compound	system	theory	remark	E_b in AbC AbC stacking [meV Å⁻²]	sliding barrier out of AbC AbC stacking [meV per unit cell]	E_b per area for sliding from AbC AbC stacking order [meV Å⁻²]	sliding energy barrier from AbC BcA stacking [meV per unit cell]	peak interlayer shear stress (AbC AbC start) [MPa]
bilayer of SnSSe (S-Sn-Se from the bottom) sliding from AbC AbC to AbC BcA stacking	site order: bottom to top, uppercase = anion	rev-vdW-DF2	not checked against measurements; sensitive to the choice of valence shells	18.02	33.18	2.713	7.24	514